First-principles data

| formula | symmetry | method | result |
|---|---|---|---|
| YAgO₂ | #166 | r²SCAN | calculated density 5.76 g/cc; decomposition energy ΔE_d (compound minus competing phases) -6 meV/atom; atomisation energy per atom 5.64 eV atom⁻¹ |
| NaLi₂Ti₈Ga₉ | #129 | r2SCAN+rVV10 | calculated density 5.18 g/cc; decomposition energy ΔE_d (compound minus competing phases) 19 meV/atom; atomisation energy per atom 4.01 eV atom⁻¹; DOS at the Fermi level 0.52 per eV per atom |
| NiB48As8 | Cm | r²SCAN | calculated density 3.74 g/cc; decomposition energy ΔE_d (compound minus competing phases) 46 meV/atom; atomisation energy per atom 5.86 eV atom⁻¹ |
| AgInTeS | #24 | r2SCAN+rVV10 | calculated density 5.59 g/cc; decomposition energy ΔE_d (compound minus competing phases) 44 meV/atom; atomisation energy per atom 3.26 eV atom⁻¹ |
| In₂Ga₃AlAs₆ | #1 | r2SCAN+rVV10 | calculated density 5.22 g/cc; decomposition energy ΔE_d (compound minus competing phases) 10 meV/atom; atomisation energy per atom 3.47 eV atom⁻¹ |
| SbAs₃O₆ | #19 | GGA-PBEsol | calculated density 4.63 g/cc; decomposition energy ΔE_d (compound minus competing phases) 32 meV/atom |
| MgBe₃TeSe₃ | #186 | r2SCAN+rVV10 | calculated density 4.20 g/cc; atomisation energy per atom 3.92 eV atom⁻¹ |
| ThZnAsN | #129 | r²SCAN | calculated density 8.47 g/cc; decomposition energy ΔE_d (compound minus competing phases) -157 meV/atom; atomisation energy per atom 5.07 eV atom⁻¹ |